First-principles data

According to HSE06 ΔSCF on r²SCAN+rVV10 geometries, a C atom (in a molecule with no bond to the surface; bonded to 4 C; one of 2 alike) of intact adsorbed 2,2,6,6-tetramethyl-3,5-heptanedione (enol) on β-Si3N4(0001) with 6.0 NH2 and 6.0 NH per nm² (coverage 0.67 per nm²) (remark: not checked against measurements) has a core-level C 1s binding-energy shift (relative to C bonded to 4 C in gaseous Hthd, a mean over 2 such atoms) of -0.90 eV. At the HSE06 ΔSCF on r²SCAN+rVV10 geometries level, a C atom (bonded to 3 H and C; one of 8 alike) of intact adsorbed Hf(OiPr)4 on monoclinic HfO2(-111) hydroxylated to 2.3 bridged and 2.3 terminal OH groups/nm² (adsorbate coverage of 0.57 per nm²) (remark: not checked against measurements) shows a core-level C 1s binding-energy shift (relative to C bonded to 3 H and C in gaseous Hf(OiPr)4) of -0.66 eV. According to HSE06 ΔSCF on r²SCAN+rVV10 geometries, a C atom (in C2H6Al; bonded to 3 H and Al; C-Al 1.96 Å) of reacted AlMe3 (split into C2H6Al (on O) and CH3 (on Zn)) on hydroxylated w-ZnO(0001) with a bridging OH coverage of 5.6 nm⁻² (adsorbate coverage of 0.92 per nm²) (remark: not checked against measurements; the slab has an unscreened polarization field; other products may be lower) has a C 1s binding energy shift relative to C bonded to 3 H and Al in gas-phase trimethylaluminum of -3.06 eV. According to PBEsol ΔSCF on r²SCAN+rVV10 geometries, a C atom (bonded to H, 2 C and Mg; C-C 1.37 to 1.48 Å, C-Mg 2.34 Å) of intact adsorbed MgCp2 on dehydrated amorphous SiO2 with strained, exposed Si sites and 1.4 free OH/nm² (adsorbate coverage of 0.69 per nm²) (remark: not checked against measurements; one small patch, and a learned potential made the glass; the surface is metastable, as it has a lower form; partly dissociated, with a bond stretched by over 18%; at best metastable, as a reacted form is lower; less sure, as electrons probably drifted into a level that the hole pulls down) has a ΔEB(C 1s) relative to C bound to H, 2 C and Mg in the free Mg(C5H5)2 molecule of 0.76 eV. At the r²SCAN ΔSCF on r²SCAN+rVV10 geometries level, a C atom (in C5H2F6O2; bonded to O and 2 C, and to Si of the surface) of reacted hexafluoroacetylacetone (enol) (inserted into a surface Si-Si bond) on F-terminated Si(100)-(2×1) (one F per dimer atom) (adsorbate coverage of 0.85 per nm²) (remark: not checked against measurements; other products may be lower) shows a C 1s core-level shift vs. gas-phase hexafluoroacetylacetone (reference C bonded to O and 2 C, 1.31, 1.36 and 1.52 Å from its non-H neighbours) of -1.52 eV, an initial-state part of the C 1s shift (relative to C bonded to O and 2 C in gaseous Hhfac, 1.31, 1.36 and 1.52 Å from its heavy neighbours) of 0.37 eV and a final-state (screening) part of the C 1s shift (relative to C bonded to O and 2 C in gaseous Hhfac, 1.31, 1.36 and 1.52 Å from its heavy neighbours) of -1.89 eV. At the PBEsol ΔSCF on r²SCAN+rVV10 geometries level, a C atom (in C5H7O2; bonded to 3 H and C; one of 2 alike) of reacted acetylacetone (enol) (split into C5H7O2 (on In) and H (on O)) on hydroxylated cubic bixbyite In2O3(111) (3.4 bridging OH/nm²) (adsorbate coverage of 0.56 per nm²) (remark: not checked against measurements; other products may be lower) shows a C 1s core-level shift relative to C bonded to 3 H and C in gas-phase Hacac, averaged over 2 such atoms of -1.69 eV. According to PBEsol ΔSCF on r²SCAN+rVV10 geometries, a C atom (bonded to 3 H and Si; one of 2 alike) of intact adsorbed SiMe2(NMe2)2 on pristine In0.5Ga0.5As(110) (adsorbate coverage of 0.69 per nm²) (remark: not checked against measurements; the alloy is an ordered stand-in) has a C 1s core-level shift with respect to C bound to 3 H and Si in gaseous bis(dimethylamino)dimethylsilane of -0.19 eV. At the r²SCAN ΔSCF on r²SCAN+rVV10 geometries level, a C atom (bonded to 2 C and O) of intact adsorbed hexafluoroacetylacetone (enol) on (111) surface of TiN with a full NH overlayer where the next nitrogen layer would lie (adsorbate coverage of 1.08 per nm²) (remark: not checked against measurements; an idealized termination; a bond of the surface opens) shows a core-level C 1s binding-energy shift (relative to C bonded to O and 2 C in gaseous Hhfac, 1.23, 1.43 and 1.54 Å from its heavy neighbours, after adding the adsorbate-free surface's work function) of -5.77 eV, an initial-state part of the C 1s shift (relative to C bonded to O and 2 C in gaseous Hhfac, 1.23, 1.43 and 1.54 Å from its heavy neighbours, after adding the adsorbate-free surface's work function) of -3.34 eV and a final-state (screening) part of the C 1s shift (relative to C bonded to O and 2 C in gaseous Hhfac, 1.23, 1.43 and 1.54 Å from its heavy neighbours, after adding the adsorbate-free surface's work function) of -2.43 eV. According to r²SCAN ΔSCF on r²SCAN+rVV10 geometries, a C atom (bonded to H and 2 C, and to Si of the surface) of intact adsorbed pyridine on clean (11-20) surface of the 4H polytype of SiC (adsorbate coverage of 0.93 per nm²) (remark: not checked against measurements) has a core-level C 1s binding-energy shift (relative to C bonded to H and 2 C in gaseous pyridine, 1.39 and 1.39 Å from its heavy neighbours) of -1.53 eV, an initial-state part of the C 1s shift (relative to C bonded to H and 2 C in gaseous pyridine, 1.39 and 1.39 Å from its heavy neighbours) of 0.33 eV and a final-state (screening) part of the C 1s shift (relative to C bonded to H and 2 C in gaseous pyridine, 1.39 and 1.39 Å from its heavy neighbours) of -1.86 eV. According to r²SCAN ΔSCF on r²SCAN+rVV10 geometries, a C atom (bonded to H and 2 C, and to 2 Ru of the surface; one of 2 alike) of intact adsorbed (2,4-dimethylpentadienyl)(ethylcyclopentadienyl)ruthenium on clean Ru(0001) surface (adsorbate coverage of 0.99 per nm²) (remark: not checked against measurements; partly dissociated, with a bond stretched by over 18%) has a core-level C 1s binding-energy shift (relative to C bonded to H, 2 C and Ru in gaseous Ru(EtCp)(dmpd), a mean over 2 such atoms, after adding the adsorbate-free surface's work function) of -0.12 eV, an initial-state part of the C 1s shift (relative to C bonded to H, 2 C and Ru in gaseous Ru(EtCp)(dmpd), a mean over 2 such atoms, after adding the adsorbate-free surface's work function) of 2.43 eV and a final-state (screening) part of the C 1s shift (relative to C bonded to H, 2 C and Ru in gaseous Ru(EtCp)(dmpd), a mean over 2 such atoms, after adding the adsorbate-free surface's work function) of -2.55 eV. According to r²SCAN ΔSCF on r²SCAN+rVV10 geometries, a C atom (in C6H7; bonded to 3 C, and to Ni of the surface) of reacted Pt(MeCp)Me3 (split into C2H6Pt (on Ni and Si), C6H7 (on Ni and Si) and CH3 (on Si)) on clean NiSi(010) (Pnma setting, b the shortest axis) (adsorbate coverage of 0.89 per nm²) (remark: not checked against measurements; the thin slab distorts; the surface is metastable, as it has a lower form; other products may be lower) has a core-level C 1s binding-energy shift (relative to C bonded to 3 C and Pt in gaseous Pt(MeCp)Me3, after adding the adsorbate-free surface's work function) of -1.26 eV, an initial-state part of the C 1s shift (relative to C bonded to 3 C and Pt in gaseous Pt(MeCp)Me3, after adding the adsorbate-free surface's work function) of 0.97 eV and a final-state (screening) part of the C 1s shift (relative to C bonded to 3 C and Pt in gaseous Pt(MeCp)Me3, after adding the adsorbate-free surface's work function) of -2.23 eV. At the PBEsol ΔSCF on r²SCAN geometries level, a C atom (bonded to 6 Ti at 2.08 to 2.13 Å; 3.0 Å from the defect's centre; 2.0 Å into the electrode from the electrode's outer plane) at interstitial O (4.0 Å into the electrode from the electrode's outer plane) in a stack of amorphous HfO2 capacitor with Ti3AlC(001) electrodes (remark: atoms' shifts narrowly missed their lab check; one small model of the interface; the stack's own moments are left out) shows a XPS binding-energy shift of C 1s from the same atom's defect-free value of 0.02 eV, an initial-state contribution to the C 1s core-level shift relative to the same atom without the defect of 0.04 eV and a final-state contribution to the C 1s core-level shift relative to the same atom without the defect of -0.02 eV. At the HSE06 ΔSCF on r²SCAN+rVV10 geometries level, a C atom (in C12H29N3Ta; bonded to 3 H and C; one of 7 alike) of the adsorbed product of the step O-H* + Ta(NtBu)(NEt2)3 → O-Ta(NtBu)(NEt2)2* + HNEt2 on hydroxylated monoclinic ZrO2(001) surface (7.5 bridging OH/nm²) (adsorbate coverage of 0.93 per nm²) (remark: not checked against measurements; the product may have lower forms) shows a core-level C 1s binding-energy shift (relative to C bonded to 3 H and C in gaseous Ta(NtBu)(NEt2)3, C-C 1.53 Å) of -0.28 eV. According to RPBE ΔSCF on r²SCAN+rVV10 geometries, a C atom (bonded to 3 H and Si; one of 3 alike) of intact adsorbed SiMe3(OH) on bare Mo(110) (coverage 0.89 per nm²) (remark: not checked against measurements) has a core-level C 1s binding-energy shift (relative to C bonded to 3 H and Si in gaseous SiMe3(OH), after adding the adsorbate-free surface's work function) of -0.95 eV. According to RPBE ΔSCF on r²SCAN+rVV10 geometries, a C atom (bonded to H, 2 C and Ru; one of 5 alike) of intact adsorbed RuCpEt(CO)2 on clean W(110) surface (adsorbate coverage of 0.88 per nm²) (remark: not checked against measurements; a charge-transfer final state, so the main line may lie higher) has a core-level C 1s binding-energy shift (relative to C bonded to H, 2 C and Ru in gaseous RuCpEt(CO)2, after adding the adsorbate-free surface's work function) of -1.06 eV. At the PBEsol ΔSCF on r²SCAN+rVV10 geometries level, a C atom (bonded to 3 H and C) of intact adsorbed acetic acid on clean (1-102)-oriented α-Al2O3 surface (adsorbate coverage of 0.82 per nm²) (remark: not checked against measurements; at best metastable, as a reacted form is lower) shows a C 1s binding energy minus that of C bonded to 3 H and C in gaseous AcOH of -1.10 eV. According to PBEsol ΔSCF on r²SCAN+rVV10 geometries, a C atom (bonded to O and 2 C, and to Cu of the surface; C-O 1.32 Å, C-C 1.39 to 1.52 Å, C-surface Cu 2.28 Å) of intact adsorbed hexafluoroacetylacetone (enol) on clean Cu(100) surface (adsorbate coverage of 0.99 per nm²) (remark: not checked against measurements) has a core-level C 1s binding-energy shift (relative to C bonded to O and 2 C in gaseous Hhfac, 1.23, 1.43 and 1.54 Å from its heavy neighbours, after adding the adsorbate-free surface's work function) of -3.91 eV. At the HSE06 ΔSCF level, a C atom (bonded to 1 C at 1.52 Å and 3 Si at 1.95 Å; 1.5 Å from the defect's centre; 1.3 Å into the 4H-SiC from the interface at the Si face (0001) of 4H-SiC) at a regular C-C bond with added NH (charge +1; spin moment 1 μB; 0.1 Å into the 4H-SiC from the interface at the Si face (0001) of 4H-SiC) in a stack of SiO2 on the polar faces of 4H-SiC (model 4) (remark: atoms' shifts narrowly missed their lab check; one small model of the interface; the mean of any spin-split line; a bond of the stack has broken; the named bond stays whole, and another breaks) shows a XPS binding-energy shift of C 1s from the same atom's defect-free value of 1.00 eV.